an isolated pair of neutral C and Nb atoms (lowest electronic state found, positive if the Nb end is positive) was studied in scalar-relativistic r2SCAN, where its permanent dipole moment (PDM) at R = 1.5 Å equals 5.40 D.
gaseous SiCpH3 was studied in PBE0-D3(BJ), where its molecular dipole equals 0.35 D, its highest occupied molecular orbital (HOMO) energy equals -6.50 eV, its calculated HOMO-LUMO energy gap equals 5.83 eV, its E_ZPE equals 284.3 kJ mol⁻¹, its S° at T = 298 K equals 328 J/(mol K) and its harmonic wavenumber of the most intense infrared absorption equals 2208 cm⁻¹.
Within ωB97M-V without VV10//ωB97X-D3(BJ), gaseous CBrI3 (name: bromotriiodomethane) is found to have a μ_tot of 0.30 D.
Within ωB97M-V without VV10//ωB97X-D3(BJ), gaseous TiCp2Me (name: bis(cyclopentadienyl)(methyl)titanium) is found to have a μ_tot of 1.52 D.
gaseous Se(NMe2) was studied in PBE0-D3(BJ), where its molecular dipole equals 2.76 D, its highest occupied molecular orbital (HOMO) energy equals -5.78 eV, its calculated HOMO-LUMO energy gap equals 3.23 eV, its E_ZPE equals 214.3 kJ mol⁻¹, its S° at T = 298 K equals 327 J/(mol K) and its harmonic wavenumber of the most intense infrared absorption equals 3010 cm⁻¹.
Within PBE0-D3(BJ), gaseous [V(SMe)4]2 (remark: a ground state's spin is unsure) is found to have a molecular dipole of 2.31 D, a highest occupied molecular orbital (HOMO) energy of -5.98 eV, a calculated HOMO-LUMO energy gap of 2.89 eV, an E_ZPE of 831.1 kJ mol⁻¹, a S° at T = 298 K of 860 J/(mol K) and a harmonic wavenumber of the most intense infrared absorption of 408 cm⁻¹.
gaseous SiCl3(CHCH2CH3) was studied in ωB97X-D3(BJ), where its μ_tot equals 2.59 D.
gaseous BMe2(dmae) (dmae: 2-dimethylaminoethoxo) was studied in PBE0-D3(BJ), where its molecular dipole equals 4.86 D, its highest occupied molecular orbital (HOMO) energy equals -6.48 eV, its calculated HOMO-LUMO energy gap equals 6.10 eV, its E_ZPE equals 592.0 kJ mol⁻¹, its S° at T = 298 K equals 412 J/(mol K) and its harmonic wavenumber of the most intense infrared absorption equals 1168 cm⁻¹.
Within ωB97M-V without VV10//ωB97X-D3(BJ), gaseous CH2SiMe3 (name: trimethylsilylmethyl radical) is found to have a μ_tot of 0.06 D.
Within PBE0-D3(BJ), gaseous ReF (remark: a ground state's spin is unsure) is found to have a molecular dipole of 2.28 D, a highest occupied molecular orbital (HOMO) energy of -5.65 eV, a calculated HOMO-LUMO energy gap of 2.54 eV, an E_ZPE of 4.3 kJ mol⁻¹, a S° at T = 298 K of 253 J/(mol K) and a harmonic wavenumber of the most intense infrared absorption of 714 cm⁻¹.
gaseous CH3CHCHC(CH3)O was studied in PBE0-D3(BJ), where its magnitude of the electric dipole moment, μ equals 4.01 D, its highest occupied molecular orbital energy equals -7.18 eV, its calculated HOMO–LUMO energy gap equals 5.74 eV, its ZPVE equals 309.3 kJ mol⁻¹ and its standard-state entropy at 298 K equals 345 J/(mol K).
gaseous SiMe3Br was studied in PBE0-D3(BJ), where its molecular dipole equals 2.41 D, its highest occupied molecular orbital (HOMO) energy equals -7.91 eV, its calculated HOMO-LUMO energy gap equals 7.57 eV, its E_ZPE equals 294.1 kJ mol⁻¹, its S° at T = 298 K equals 373 J/(mol K) and its harmonic wavenumber of the most intense infrared absorption equals 865 cm⁻¹.
the carbon–manganese neutral-atom pair in isolation (lowest state identified, negative values mean the manganese end is negative) was studied in scalar-relativistic r2SCAN, where its permanent dipole moment (PDM) at R = 0.35 Å equals -2.25 D, its permanent dipole moment (PDM) at R = 0.4 Å equals -2.67 D, its permanent dipole moment (PDM) at R = 0.45 Å equals -3.10 D, its permanent dipole moment (PDM) at R = 0.5 Å equals -3.46 D, its permanent dipole moment (PDM) at R = 0.6 Å equals -3.71 D and its permanent dipole moment (PDM) at R = 0.7 Å equals -2.24 D.
Within ωB97M-V without VV10//ωB97X-D3(BJ), gaseous ZnCl (name: zinc monochloride) is found to have a μ_tot of 2.77 D.
gaseous Ir(CH3O)(CO)4 was studied in ωB97X-D3(BJ), where its μ_tot equals 2.09 D.
gaseous CCl3Br (name: bromotrichloromethane) was studied in ωB97M-V without VV10//ωB97X-D3(BJ), where its μ_tot equals 0.12 D and its mean electronic polarisability at zero frequency equals 11.5 Å^3.
Within ωB97M-V without VV10//ωB97X-D3(BJ), gaseous Hf(MeCp)Me (name: methyl(methylcyclopentadienyl)hafnium) (remark: spin-contaminated) is found to have a μ_tot of 2.09 D.
Within ωB97M-V without VV10//ωB97X-D3(BJ), gaseous Ta(NtBu)(OH)2 (name: (tert-butylimido)dihydroxotantalum) is found to have a μ_tot of 0.38 D.
Within ωB97M-V without VV10//ωB97X-D3(BJ), gaseous TiF2 (name: titanium difluoride) is found to have a μ_tot of 2.21 D.
gaseous GeMe3(SiMe3) (name: trimethyl(trimethylsilyl)germane) was studied in ωB97M-V without VV10//ωB97X-D3(BJ), where its μ_tot equals 0.45 D.
gaseous Si(OSiH3)3(OCH2CH3) was studied in ωB97X-D3(BJ), where its μ_tot equals 1.65 D.
Within ωB97X-D3(BJ), gaseous Nb(CH3)F4 is found to have a μ_tot of 1.65 D.
Within rev-vdW-DF2, gaseous Zr(C8H8F3)2Cl2 (C8H8F3 has SMILES FC(F)(F)CC[c-]1cccc1) (from the crystal with space group C2/c, 2 formula units per primitive cell) is found to have a total dipole moment μ_tot of 8.51 D, an average Zr–Cl bond length of 2.429 angstrom and an average Zr–C bond length of 2.533 angstrom.
Within scalar-relativistic r2SCAN, the beryllium–titanium neutral-atom pair in isolation (lowest state identified, negative values mean the titanium end is negative) is found to have a permanent dipole moment (PDM) at R = 0.7 Å of 3.18 D, a permanent dipole moment (PDM) at R = 0.8 Å of 3.74 D, a permanent dipole moment (PDM) at R = 0.9 Å of 4.11 D, a permanent dipole moment (PDM) at R = 1 Å of 4.28 D, a permanent dipole moment (PDM) at R = 1.1 Å of 4.29 D and a permanent dipole moment (PDM) at R = 1.2 Å of 4.11 D.